Al$_3$B$_2$P$_5$ (I$\bar{4}$m2), in the Al$_3$B$_2$As$_5$ lattice | B1WC | calculated band gap E$_g$ 1.73 eV